Simulation summary

## hydrogen-terminated silicon (100)-(2×1) with one hydrogen atom at each end of every dimer, band of the symmetric Si-C stretch of CH3 bonded to Si (one mode per cell) at the reacting site after the step Si-H* + SiMe3(NMe2) → Si-SiMe3* + HNMe2, 1.2 nm² per periodic cell
PBEsol results
remark: not checked against measurements; the product may have lower forms
infrared intensity per cell for polarization perpendicular to the surface: 4.5 km/mol

## a-InGaZnO4 at a low density of 4.75 g/cm³, Ga atom (bonded to 4 O; to 5 O without the defect; 3.23 Å from the defect) at two interstitial H from a split H2 (charge 0; as one H on metal and a hydroxyl; the metals nearest to either H are Zn at 1.6 Å, Ga at 2.5 Å, Zn at 2.5 Å, Ga at 3.2 Å and In at 3.7 Å)
r2SCAN results
remark: not checked against measurements; a learned potential made the glass; with the core hole its sign may differ
Ga 1s binding energy shift in the initial-state approximation, relative to the Ga mean in the pristine film: -0.22 eV
initial-state ΔBE(Ga 1s) vs. the same atom without the defect: -0.23 eV

## ZB GaAs, Sn-vacancy pair (Sn_Ga–V_As), q = +2
r2SCAN results
mean QTAIM charge q(Ga) of 2 atoms 3.2 Å from the centre of the defect: 0.59 e
mean QTAIM charge q(As) of 3 atoms 3.3 Å from the centre of the defect: -0.67 e
Q_Ga (Bader, single atom at r = 3.3 Å from the defect centre): 0.61 e
mean QTAIM charge q(As) of 4 atoms 4.1 Å from the centre of the defect: -0.65 e
mean QTAIM charge q(As) of 2 atoms 4.2 Å from the centre of the defect: -0.65 e
mean QTAIM charge q(As) of 3 atoms 4.8 Å from the centre of the defect: -0.65 e

## ScAl7N8 (space group Cm), Au on Sc's site, an ordered alloy
HSE06 results
remark: spin-orbit coupling matters here, and is left out; less sure for a partly filled d or f shell; a charge may not be stable; the carriers may be the host's own; the host's gap may be too narrow
(+2/+1) double donor level above the valence band: 0.25 eV
(+2/+1) double donor level below the conduction band: 5.09 eV

## SiO2 on 4H-SiC(0001) and (000-1), added F atom (bonded to 2 Si at 1.69 to 1.84 Å with an angle of 167°; 1.0 Å into the amorphous SiO2 from the interface at the Si face (0001) of 4H-SiC) at an O vacancy with added F (charge +1; 0.9 Å into the amorphous SiO2 from the interface at the Si face (0001) of 4H-SiC) in a stack
HSE06 results
remark: one small model of the interface
ground-state intrinsic atomic orbital (IAO) charge on the fluorine atom: -0.45 e

## β-Si3N4(0001) with 6.0 NH2 and 6.0 NH per nm², reaction N-H* + Al(iBu)3 → N-Al(iBu)2* + isobutane (first ligand exchange), 1.50 nm² cell
rev-vdW-DF2//r2SCAN+rVV10 results
remark: not checked against measurements
energy change on reactant adsorption (adsorbed minus separated): -1.59 eV
reaction energy from separated reactants to separated products: -1.45 eV
E(separated products) − E(separated reactants) at the best site found: -1.70 eV
ΔE_rxn from separated reactants to products still adsorbed on the surface: -1.74 eV
volatile by-product desorption energy: 0.29 eV

## ZrN (space group Fm-3m), added Cu atom, on a N site, having kicked out the N atom
r2SCAN results
q_Bader(Cu): -1.13 e
local magnetic moment on Cu: 0 Bohr magnetons
relaxation volume: 20.7 Å^3
closest Cu-N contact: 1.84 Å

## bixbyite In2O3, Co replacing In (Co_In), charge -1, spin 3/2, on the In site with 6 O at a mean 2.19 Å, about C2 symmetry, nucleus: In with 6 O at 2.15 to 2.21 Å, 3.33 Å from the atom with the most spin, mean of 2 alike
HSE06 results
¹¹⁵In nuclear quadrupole coupling constant: 150 MHz
quadrupole asymmetry parameter: 0.12
spin density integrated over the atom's Voronoi cell: 0.000 electrons
net s-electron spin within the atom's projector augmented-wave sphere: -0.001 electrons

## Cl-decorated O vacancy close to the interface of Si4O5N2 on Si(001), 0.3 Å into the a-Si4O5N2 from interface 1
HSE06 results
remark: one site in one model; its depth differs with its charge; this method missed its lab check
isotropic hyperfine coupling constant A_iso of the 29Si nucleus with the most spin density, charge state 0: -276.5 MHz

## baddeleyite (ZrO2), C interstitial (C_i), spin state with total moment 1 μB for defect charge -3 and 0 μB for defect charge -4, metastable form of the defect at charge -3
DD-r2SCAN results
remark: one charge is never the lowest (negative U); the same atoms are lower as another defect
(-3/-4) transition level above the valence band: 3.91 eV
(-3/-4) transition level below the conduction band: 2.10 eV

## the gas-phase ligand exchange RuOF4 + SiH2I2 → RuOF3I + SiH2FI
transition-state theory with Eckart tunneling on r2SCAN-D4//ωB97X-D3(BJ) results
remark: not checked against measurements
log10(k_∞/cm³ molecule⁻¹ s⁻¹) at 100 °C: -17.6
log10(k_∞/cm³ molecule⁻¹ s⁻¹) at 200 °C: -17.0
log10(k_∞/cm³ molecule⁻¹ s⁻¹) at 300 °C: -16.7
log10(k_∞/cm³ molecule⁻¹ s⁻¹) at 400 °C: -16.4

## orthorhombic-phase (100) Hf0.5Zr0.5O2 on top of a-SiO2, O vacancy with 2 La in place of Hf and Zr beside it (charge -2; 0.8 Å into the orthorhombic Hf0.5Zr0.5O2 from the interface; nearest its centre are La at 1.7 Å, O at 1.9 Å and La at 1.9 Å) in a stack
PBEsol on HSE06 geometries results
remark: atoms' shifts narrowly missed their lab check; one small model of the interface; the alloy is an ordered stand-in
O 1s ΔBE due to the defect (initial state, single atom, r = 1.9 Å from the defect centre): -0.46 eV
O 1s ΔBE due to the defect (initial state, single atom, r = 2.2 Å from the defect centre): -0.97 eV
initial-state O 1s core-electron binding energy shift (ΔCEBE) induced by the defect on one atom lying 2.7 Å from its centre, the 3rd of 3 classes at that radius from highest to lowest value: -1.28 eV
initial-state contribution to the defect-induced O 1s binding-energy shift ΔE_B of an individual atom 2.7 Å from the defect center (algebraically 2nd highest of 3 distinct shifts at that distance): -0.76 eV
initial-state O 1s core-level shift (CLS) in binding energy due to the defect for a single atom at 2.7 Å from its centre (highest in value of 3 inequivalent sites there): -0.60 eV
O 1s ΔBE due to the defect (initial state, single atom, r = 2.8 Å from the defect centre): -0.61 eV

## *CH3C(CH)OH → *CH3C(C)OH + *H over Ir(100)
optB88-vdW//rev-vdW-DF2 results
remark: not checked against measurements
reaction energy at infinite separation of the adsorbed species: -0.46 eV

## interstitial H in amorphous In-Ga-Mg oxide (In:Ga:Mg = 1:1:1), 154-atom sample no. 6
DD-PBE0 + transition-state theory with r2SCAN prefactors results
remark: a learned potential made the glass; the activation energy is too high, to judge by measurements on In-Ga-Zn oxides
activation energy E_a for diffusion of the defect with charge +1 between 100 and 400 °C: 1.23 eV
log10 D_0 (cm²/s), q = +1, 100–400 °C: -1.1

## reaction N2H4* → 2 NH2* on Ru(0001) precovered with 2.9 tmm per nm², 1.02 nm² cell, tmm: trimethylenemethane
r2SCAN+rVV10//rev-vdW-DF2 results
remark: the same calculation in rev-vdW-DF2 missed its lab check on clean surfaces' barriers; any barrier to entering the layer is left out
apparent activation barrier, referenced to the gas-phase reactant: -0.45 eV

## hydroxylated β-Ga2O3(010), with 5.8 terminal OH and 5.8 bridging OH per nm², reaction O-ZnCl* + H2O → O-Zn(OH)* + HCl (co-reactant's ligand exchange; following O-H* + ZnCl2 → O-ZnCl* + HCl; the grafted Zn is bonded to one O and two OH of the surface), 1.37 nm² cell
r2SCAN+rVV10 results
remark: the reference surface relaxed to a lower form
transition-state interatomic distance of the H–Cl bond made in the reaction: 1.42 Å
transition-state interatomic distance of the Zn–O bond made in the reaction: 1.94 Å
d(O–H) at the TS (bond cleaved): 1.38 Å
d(Zn–Cl) at the TS (bond cleaved): 4.47 Å
lower bound on the imaginary vibrational wavenumber of the transition state: 54 cm⁻¹

## monoclinic HfO2 (space group P21/c), Nb on Hf's site next to Si on Hf's site, net spin 2 μB at charge -1 and 1 μB at charge -2, in a metastable form at charge -2
HISS results
remark: such values missed their lab check
vertical excitation energy from the defect level to the CBM, initial charge state -2: 1.29 eV

## a Ga vacancy with added 3 H near the interface of Al2O3 on GaN(0001), 0.8 Å into the GaN from interface 1, the Ga face, (0001), of GaN against Al2O3
HSE06 results
remark: one site in one model
total spin moment in charge state 0: 0.00 Bohr magnetons

## HfSiO4 (space group I41/amd), Ti on Hf's site, charge -1, spin 1/2, about D2d symmetry, nucleus: O with 1 Si at 1.62 Å and 2 Hf at 2.12 to 2.25 Å, 4.05 Å from the atom with the most spin, mean of 8 alike
r2SCAN on HSE06 geometries results
remark: the sign means little, as η is near 1
nuclear quadrupole coupling constant of ¹⁷O: -2.66 MHz

## Ni2Al3 (space group P-3m1), Hf replacing Al (Hf_Al), most favorable crystallographically distinct site
r2SCAN results
q_Bader(Hf): 1.49 e
local magnetic moment on Hf: 0 Bohr magnetons
relaxation volume: 9.2 Å^3
closest Hf-Ni contact: 2.49 Å
closest Hf-Al contact: 2.94 Å

## amorphous SiO2 with 4.1 OH per nm², reaction O-H* + O-La(C5H5)2* → (O)2La(C5H5)* + CpH (later ligand exchange; following O-H* + LaCp3 → O-La(C5H5)2* + CpH; the grafted La is bonded to one O and two OH of the surface), 1.45 nm² cell
r2SCAN+rVV10 results
remark: not checked against measurements; one patch of a glass that a learned potential made
energy of the separated products relative to the initial state: 0.84 eV
reaction energy with the products still adsorbed: -0.01 eV
volatile by-product desorption energy: 0.85 eV

## SiH3N(CH3)2* → N(CH3)2* + SiH3* on C54-TiSi2(111) (Si-terminated) with 8.8 CH3/nm² preadsorbed, slab cell with a surface area of 1.36 nm²
harmonic transition-state theory on rev-vdW-DF2 results
remark: this method missed its lab check on clean surfaces' barriers; the surface itself rearranges; an adsorbed state may be short-lived; it may split as it lands; the barrier may be far too high, as the path may not begin at the reactant's lowest pose; the layer rearranges into a higher form than its reference, and a lower one may exist; may include a further rebuilding of the surface; the barrier may be far too high, as the top wasn't joined to the reactant; no saddle, as the path falls straight to the products; may be too fast, as any rise to the separated fragments isn't counted
log10 of the rate constant of the forward reaction in s⁻¹ at 200 °C: -13.3
log10 of the rate constant of the forward reaction in s⁻¹ at 300 °C: -9.4
log10 of the rate constant of the forward reaction in s⁻¹ at 400 °C: -6.6

## In dangling bond (backed by two As and one O) with added OH near the interface of Al2O3 on In-terminated InAs(001), depth 0.5 Å in InAs from interface 2, between its lower cation-terminated (001) face and Al2O3
HSE06 results
remark: one site in one model; the passivant also bonds to other atoms
total spin moment in charge state 0: 0.00 Bohr magnetons

## Ga-Zn-O in the amorphous phase (Ga:Zn at. ratio 2:1), Ga atom (bonded to 4 O; 3.37 Å from the defect) at interstitial H (charge -1; as a hydroxyl; nearest metals Ga at 2.4 Å, Zn at 2.5 Å, Zn at 2.7 Å, Ga at 3.2 Å and Ga at 3.2 Å)
HSE06 on r2SCAN geometries results
remark: such values missed their lab check; a learned potential made the glass; metals trap two of the electrons
⁷¹Ga quadrupole coupling constant (C_Q): 10.1 MHz

## the reaction Sc(Me-amd)3* → Sc(Me-amd)2* + Me-amd* on Al/Sc-terminated Al3Sc(111) precovered with 3.4 C2H5 per nm², 2.03 nm² cell, Me-amd: N,N'-dimethylacetamidinate
harmonic transition-state theory on optB88-vdW//rev-vdW-DF2 results
remark: the same calculation in rev-vdW-DF2 missed its lab check on clean surfaces' barriers; the saddle has no imaginary mode on a rigid slab; may be too fast, as any rise to the separated fragments isn't counted
log10 of the rate constant of the forward reaction in s⁻¹ at 200 °C: 5.3
log10 of the rate constant of the forward reaction in s⁻¹ at 300 °C: 6.3
log10 of the rate constant of the forward reaction in s⁻¹ at 400 °C: 7.1
log10(reaction probability per collision from the gas) at 300 °C, site blocking by the layer ignored: -1.5

## gaseous Co(vtms)(CO)(NO), name: carbonyl(nitrosyl)(vinyltrimethylsilane)cobalt
binary-encounter-Bethe (BEB) theory on G0W0 levels//ωB97X-D3(BJ) results
remark: not checked against measurements; spin-contaminated
σ_max (total electron-impact ionization): 28.2 Å²
electron energy at the ionization cross section maximum: 82 eV

## In-Zn-O in the amorphous phase (In:Zn at. ratio 1:1), In atom (bonded to 5 O and 1 H; to 6 O without the defect; 1.95 Å from the defect) at an O vacancy holding two H (charge 0; as two H on metals; the missing O was bonded to 3 In; nearest metals In at 1.9 Å, In at 2.3 Å, In at 2.4 Å, Zn at 3.2 Å and Zn at 3.3 Å)
r2SCAN results
remark: not checked against measurements; a learned potential made the glass; includes a lasting rearrangement of the glass; with the core hole its sign may differ
In 1s binding energy shift in the initial-state approximation, relative to the In mean in the pristine film: 0.04 eV
initial-state ΔBE(In 1s) vs. the same atom without the defect: 0.20 eV

## gaseous TiCl3(OEt), name: trichloro(ethoxo)titanium
binary-encounter-Bethe (BEB) theory on G0W0 levels//ωB97X-D3(BJ) results
remark: not checked against measurements
electron-impact TICS at 100 eV: 20.2 Å²
electron-impact TICS at 200 eV: 16.1 Å²
electron-impact TICS at 500 eV: 9.43 Å²
electron-impact TICS at 1000 eV: 5.71 Å²

## In-Zn-O in the amorphous phase (In:Zn at. ratio 2:1), O vacancy with one H 3.1 Å away (charge 0; as H on metal; the missing O was bonded to 3 In and 1 Zn; the metals nearest to the vacant site are In at 1.8 Å, In at 2.2 Å, In at 2.2 Å, In at 3.4 Å and In at 3.5 Å)
r2SCAN results
remark: not checked against measurements; a learned potential made the glass; the structure isn't a minimum in HSE06; this form is never the stable one in HSE06
RMS field spread σ_B of the whole In, Ga and H EPR hyperfine pattern about its center of gravity: 162.2 mT
second-moment width √M_2 of the full In, Ga and H ESR hyperfine envelope omitting the nucleus with the largest share of M_2: 99.5 mT
participation ratio (PR) of the spin density as a fraction of a roughly 170-atom cell: 0.075

## amorphous In-Ga-Zn oxide (In:Ga:Zn = 5:1:3), Zn atom (bonded to 3 O; to 4 O without the defect; 1.90 Å from the defect) at an O vacancy with one H 3.8 Å away (charge -1; as H on metal; the missing O was bonded to 1 Ga and 2 Zn; the metals nearest to the vacant site are In at 1.6 Å, In at 1.8 Å, Zn at 1.9 Å, Zn at 3.5 Å and In at 3.6 Å)
HSE06 on r2SCAN geometries results
remark: such values missed their lab check; a learned potential made the glass; it may ionize in a larger cell; metals trap two of the electrons, and in HSE06 such forms are almost never as stable as charge +1
⁶⁷Zn C_Q: 43.0 MHz

## bare Rh(111) surface, band of the Mo-O stretch of O bonded to Mo (one mode per cell) at the reacting site after the step MoO2Cl* → MoO2* + Cl* (earlier: MoO2Cl2 dissociates at its bond to Cl), 1.0 nm² per periodic cell
rev-vdW-DF2 results
remark: the product may have lower forms
average length of the stretching bonds: 1.707 Å

## hexagonal La2O3, F-vacancy pair (F_O–V_La), charge -3, spin 1/2, on the O site with 4 La at a mean 2.39 Å, about Cs symmetry, nucleus: F with 3 La at 2.48 to 2.49 Å, part of the defect, 2.48 Å from the atom with the most spin
PBEsol on HSE06 geometries results
remark: in a test radical the isotropic part was over 25% off the all-electron value
Fermi contact hyperfine constant for ¹⁹F: 6.15 MHz
¹⁹F axial hyperfine parameter (A∥ − a_iso)/2: 21.2 MHz